DFT results

* trigonal tellurium, Mo interstitial (Moᵢ): HSE06 r_min(Mo–Te), charge state q = +2 2.68 Å, r_min(Mo–Te), charge state q = +1 2.66 Å, r_min(Mo–Te), charge state q = 0 2.64 Å, r_min(Mo–Te), charge state q = -2 2.71 Å
* an isolated pair of neutral Ca and Fe atoms, lowest electronic state found, spin-unrestricted: scalar-relativistic ωB97M-V (remark: unlike r2SCAN's) difference between the numbers of majority- and minority-spin electrons at 2 Å 4
* isolated neutral He–Ca atom pair, lowest-lying state found, measured from the free-atom dissociation limit: scalar-relativistic CCSD(T) (remark: not checked against measurements) E_int at R = 0.6 Å 81.74 eV, E_int at R = 0.7 Å 53.58 eV, E_int at R = 0.8 Å 37.12 eV, E_int at R = 0.9 Å 26.33 eV, E_int at R = 1 Å 18.67 eV, E_int at R = 1.1 Å 13.11 eV
* amorphous In-Ga-Zn oxide (In:Ga:Zn = 3:1:1), Ga atom (bonded to 4 O; 3.27 Å from the defect) at interstitial H (charge -1; as a hydroxyl; nearest metals In at 2.4 Å, In at 2.5 Å, In at 2.9 Å, Ga at 2.9 Å and Ga at 3.3 Å): HSE06 on r²SCAN geometries (remark: such values missed their lab check; a learned potential made the glass; metals trap two of the electrons, and in HSE06 such forms are almost never as stable as charge +1) C_Q(⁷¹Ga) 20.5 MHz
* slab model of the monoclinic ZrO₂ (1̄01) surface (P21/c, free-standing, 8 cation layers), under -3% biaxial strain, clean surfaces: r²SCAN+rVV10 (remark: not checked against measurements) average bond length of 2-fold coordinated surface O 2.02 Å, ⟨q_Bader⟩ of surface O_2c -1.25 e, average bond length of 3-fold coordinated surface O 2.11 Å, ⟨q_Bader⟩ of surface O_3c -1.32 e
* gas-phase dissociative electron attachment e⁻ + GaMe2(OtBu) → GaMe(OtBu) + CH3⁻: PBE0-D3(BJ)//ωB97X-D3(BJ) (remark: not checked against measurements) thermochemical threshold E_th(0 K) 3.11 eV
* cubic AlIr in Pm3̄m, #221, interstitial Ir (Irᵢ), Ir-Ir split interstitial at an Ir site, axis close to ⟨101⟩: PBEsol + dilute-defect thermodynamics (remark: not checked against measurements; pairs of vacancies form at almost no cost in this crystal) E_f^eff (300 °C, stoichiometric) 7.83 eV, Arrhenius formation energy at 300 °C in Al-rich material (0.2 at.% excess Al) 7.94 eV, Arrhenius formation energy at 300 °C in Ir-rich material (0.2 at.% excess Ir) 7.72 eV
* amorphous phase of In-Ga-Zn-O with 4:2:3 cation stoichiometry, In atom (neighbours O at 2.07, 2.09, 2.14, 2.24 and 2.28 Å; nearest metal In at 3.23 Å; 2.23 Å from the defect) at an O vacancy holding one H (charge 0; as H on metal; the missing O was bonded to 1 In, 1 Ga and 2 Zn; nearest metals In at 1.7 Å, In at 2.2 Å, In at 2.3 Å, Zn at 2.9 Å and Ga at 3.4 Å): r²SCAN (remark: a learned potential made the glass; this form is never the stable one in HSE06) s-like net spin within the atom's PAW radius 0.002 electrons, spin-up minus spin-down p occupancy of the atom's PAW sphere 0.005 electrons, d component of the site-projected spin magnetisation (PAW sphere) 0.006 electrons
* breakdown of CNH₂ already adsorbed on Al/Ni-terminated NiAl(110) into NH₂* and adsorbed C: RPBE//rev-vdW-DF2 transition-state energy relative to the adsorbed reactant 0.89 eV
* a-SiO₂ surface at a coverage of 4.1 OH/nm², band of the Si-O stretch of OH bonded to Si (mixed with the motion of the slab's own bonds; the lower in wavenumber of 2 such; one mode per cell) at the reacting site before the step O-H* + SiPh(OMe)3 → O-SiPh(OMe)2* + MeOH, cell area 1.5 nm²: rev-vdW-DF2 (remark: such values missed their lab check in r2SCAN+rVV10; one small patch, and a learned potential made the glass; less sure, as it couples to atoms that were held) harmonic frequency 897 cm-1
* gas-phase reaction InH2Et → InH2 + Et: ωB97M-V//PBE0-D3(BJ) (remark: not checked against measurements) bond dissociation enthalpy (BDE) at 298 K 248.1 kJ mol⁻¹, G(products) − G(reactants) at 298 K and 1 bar 199 kJ mol⁻¹, G(products) − G(reactants) at 500 K and 1 bar 165 kJ mol⁻¹, G(products) − G(reactants) at 700 K and 1 bar 132 kJ mol⁻¹
* bare (100) face of TiN, reaction MoO2Cl2 → MoO2Cl* + Cl* at a full inhibitor layer of 1,2,4-triazole (bound by triazole → C2H2N3* + ½ H2; 5.6 per nm²), 1.78 nm² supercell, gas pressure 10 Pa: transition-state theory on r²SCAN+rVV10 (remark: not checked against measurements; with estimated vibrations) Arrhenius activation energy of the reaction from the adsorbed state at 400 °C 1.94 eV, base-10 logarithm of the Arrhenius A factor for reaction from the adsorbed precursor state in s⁻¹ at 400 °C 13.2, log10 of the forward rate constant from the adsorbed state (s⁻¹) at 400 °C -1.3, log10 of the backward rate constant (s⁻¹) at 400 °C 2.2, log₁₀ of the forward reaction rate per surface site (s⁻¹) at 400 °C, back reaction ignored -9.4
* the reaction MoO(OH)* → MoO2* + H* on Mo/Si-terminated tetragonal MoSi2(110): rev-vdW-DF2 O–H distance in the transition state, breaking bond 1.35 Å, magnitude of the imaginary vibrational wavenumber at the saddle point, slab kept rigid 1326 cm-1, net charge on the adsorbate at the saddle point (Bader partitioning) -1.02 e, zero-point energy contribution to the forward activation barrier -0.15 eV
* Al-terminated Al₃Ti(110) with an adlayer of F atoms, surface cell area 1.4 nm²: r²SCAN+rVV10//rev-vdW-DF2 (remark: not checked against measurements; the surface itself rearranges; lies above a mixture of thinner and denser layers in rev-vdW-DF2) E_form per adsorbate (mean, 6.4 nm⁻², F₂(g) reference) -4.56 eV, E_form per adsorbate (mean, 8.6 nm⁻², F₂(g) reference) -4.57 eV, E_form per adsorbate (mean, 10.7 nm⁻², F₂(g) reference) -4.60 eV
* SiO2 on Si(110) (model 2), model's 8 Si atoms bonded to three Si and one O in the Si in a stack: PBEsol on HSE06 geometries (remark: atoms' shifts narrowly missed their lab check; one small model of the interface; the frozen core made Si's shifts 12% too large in test molecules) average Si 2p binding-energy shift in the initial-state approximation, referenced to the mean of the interior Si atoms 0.47 eV, minimum initial-state Si 2p core-level shift relative to the mean line inside the Si 0.20 eV, initial-state Si 2p binding energy shift (maximum value, zero at the mean line inside the Si) 0.77 eV
* gaseous tert-butylhydrazine (tBuNHNH2), N atom (bonded to H, N and C), isolated molecular species: RPBE ΔSCF on r²SCAN+rVV10 geometries nitrogen 1s ionisation energy referred to the vacuum level and calibrated against one measured line 405.07 eV, N 1s chemical shift referenced to the nitrogen atom bonded to 3 H in the free NH₃ molecule -0.45 eV
* thermal ALD of NiSi2 on Si-terminated NiSi2(111) from NiCp(NO), then SiH3CH3, doses: 10 Pa for 2 s then 100 Pa for 10 s, with 5 s purges: a mean-field microkinetic model on r²SCAN+rVV10//rev-vdW-DF2 (worse than guessing on published processes) (remark: this model missed its lab check; growth from the precursor alone may be false; the model has no sink for the precursor's carbon, so any that stays limits growth; saturation is unsure, as dense layers rebuild the surface; no growth of NiSi2, with solid SiO2 favoured; that may be false, as this functional puts deposition too far uphill; a gap in growth may be false, as a full layer can jam in the model) net Ni GPC at 300 °C 0.00 atoms/nm², net Si GPC at 300 °C 0.00 atoms/nm², net Ni GPC at 400 °C 0.011 atoms/nm², net Si GPC at 400 °C 0.022 atoms/nm²
* gas-phase reaction Al(CH3CH(CH3)O)(N(CH3)2)2 → Al(CH3CH(CH2)O)(N(CH3)2) + HN(CH3)2: ωB97M-V//PBE0-D3(BJ) (remark: this method missed its lab check on main-group barriers; the saddle lies below the separated products) activation enthalpy at 298 K (one step) 162.8 kJ mol⁻¹
* gaseous MoH, name: molybdenum monohydride: binary-encounter-Bethe (BEB) theory on Hartree-Fock orbitals with an ωB97M-V threshold (remark: not checked against measurements; Hartree-Fock's electronic state may differ from DFT's) Maxwellian electron-impact ionization rate coefficient at T_e = 2 eV 6.9e-16 m³/s, Maxwellian electron-impact ionization rate coefficient at T_e = 3 eV 3.9e-15 m³/s, Maxwellian electron-impact ionization rate coefficient at T_e = 5 eV 1.8e-14 m³/s, Maxwellian electron-impact ionization rate coefficient at T_e = 10 eV 6.7e-14 m³/s
* carbon interstitial at the 40.5° asymmetric Σ23 grain boundary (5 1̄4 3)/(5̄ 1̄3 6) in body-centered cubic molybdenum, site no. 17 of 82 in order of increasing energy from a machine-learning potential, 0.66 solutes per nm²: r²SCAN + Landauer transport (remark: this method missed its lab check on pure metals' clean boundaries) added area-specific resistance vs. the undoped boundary 0.066 fΩ m², resistance-area product 0.994 fΩ m², 1 − T̄ for electrons incident from the (5 1̄4 3) grain (T̄ = mean transmission probability) 55.1 %, 1 − T̄ for electrons incident from the (5̄ 1̄3 6) grain (T̄ = mean transmission probability) 54.4 %, area-normalised Landauer conductance, G/A 0.5510 ×10¹⁵ S/m²
* BCl₃ adsorbed on the fluorinated wurtzite ZnO(101̄0) surface with a surface F density of 11.9 nm⁻², coverage 0.75 per nm², reacted: split into BCl2 (on O) and Cl (on Zn), 1 B-Cl bond opened: RPBE-D3//r²SCAN+rVV10 (remark: not checked against measurements; the surface is metastable, as it has a lower form; other products may be lower) reaction energy for chemisorption from the gas, with reaction at the surface (negative = exothermic) -1.15 eV
* rock-salt magnesium oxide, Mn interstitial (Mnᵢ): r²SCAN Bader charge on Mn for defect charge state q = +3 1.61 e, Bader charge on Mn for defect charge state q = +1 0.57 e, Bader charge on Mn for defect charge state q = 0 -0.04 e
* ZrO₂:(Gd,F) in the polar Pca2₁ phase, 3.12% cation-site Gd and 1.56% anion-site F, fully relaxed Zr₃₁GdO₆₃F supercell, one special quasi-random structure: r²SCAN (remark: not checked against measurements) tr(ε_∞)/3 4.98
* the transition state of the gas-phase reaction CH3CH2OH + SiH(OSiH3)3 → H2 + Si(OSiH3)3(OCH2CH3), singlet path; second reactant: a molecular model of a hydride; surface modeled: silica: ωB97X-D3(BJ) incipient Si–O bond distance 1.79 Å, Si–O Mayer bond order (forming bond) 0.77
* a free-standing (100) film of 6 cation layers cut from polar orthorhombic (Pca21) HfO2, polar axis c, with 1 HCl taken up on each face per 25 Å² cell: PBEsol on r²SCAN+rVV10 geometries (remark: not checked against measurements) surface energy γ (mean of both faces, relative to the crystal and free HCl at 0 K) 0.60 J m-2, relative energy (references: bulk monoclinic P21/c and free HCl, 0 K) 218.4 meV per cation, ΔE_bulk of the parent phase relative to the m-phase (P21/c) 60.0 meV per cation, adsorption energy per HCl relative to the bare film (negative if favorable) -1.625 eV
* fluorosilicate glass (SiOF) with 7% F (modelled as Si36F8O68), one Xe atom, at one cell's lowest site, centred 3.01 Å from the nearest atom of the undisturbed glass, closest contact Xe to F 3.14 Å: PBE0-D3(BJ) on r²SCAN+rVV10 geometries (remark: not checked against measurements; the glass is a bond-switching model) dissolution energy (referenced to the free gas, negative if favorable) -0.29 eV
* beta-Si3N4 in P63/m, Ge on Si's site, net spin 1 μB at charge -1 and 0 μB at charge -2: HISS (remark: one charge is never the lowest (negative U); it has rearranged away from the named sites; this method missed its lab check) charge-state transition level (-/2-) referenced to the VBM 4.45 eV, charge-state transition level (-/2-) under the CBM 2.18 eV
* amorphous GaF₃, reaction Ga* + 3 F* + 2 CH4(g) → Ga vacancy + GaF(CH3)2(g) + 2 HF(g) at a top Ga atom (originally bonded to 5 F), 1.39 nm² surface cell: r²SCAN+rVV10 (remark: this method missed its lab check on which materials etch; one site of one small amorphous model) overall reaction energy, normalised to the number of atoms removed 4.73 eV
* gaseous CuCl(thf), name: chloro(tetrahydrofuran)copper: binary-encounter-Bethe (BEB) theory on Hartree-Fock orbitals with an ωB97M-V threshold (remark: not checked against measurements; its ionization threshold is unsure; Hartree-Fock's electronic state may differ from DFT's) Maxwellian electron-impact ionization rate coefficient at T_e = 2 eV 5.6e-16 m³/s, Maxwellian electron-impact ionization rate coefficient at T_e = 3 eV 3.7e-15 m³/s, Maxwellian electron-impact ionization rate coefficient at T_e = 5 eV 2.1e-14 m³/s, Maxwellian electron-impact ionization rate coefficient at T_e = 10 eV 1.1e-13 m³/s
* amorphous In-Ga mixed oxide with a molar In-to-Ga ratio of 2:1, In atom (bonded to 6 O at 2.10 to 2.25 Å), non-defective cell, melt-quench realization 2: r²SCAN (remark: such values missed their lab check, which had only other elements; a learned potential made the glass) ¹¹⁵In C_Q 143 MHz, EFG tensor asymmetry 0.71
* a-InGaZnO₄ model prepared by cooling at 270 K/ps, O atom (bonded to 1 In, 1 Ga and 1 Zn at 1.91 to 2.04 Å), non-defective cell, melt-quench realization 3: r²SCAN (remark: such values missed their lab check; a learned potential made the glass) ¹⁷O quadrupole coupling C_Q (eQV_zz/h) 5.62 MHz, EFG tensor asymmetry 0.47
* [Co(H₂P₂O₇)(H₂O)₄] species in an aqueous medium, octahedral, quartet, ligand bound by 2 phosphoryl O, protonated at phosphoryl O ×2; ligand, in any protonation state: pyrophosphate: ωB97M-V/SMD//B3LYP-D4 with no outer waters IAO charge on Co 1.42 e, IAO charge on the H₂P₂O₇ ligand -1.67 e, mean net charge per inner-sphere water molecule in the intrinsic atomic orbital basis 0.06 e, IAO partial charge of the most positively charged hydrogen atom 0.440 e, spin population at the Co center 2.80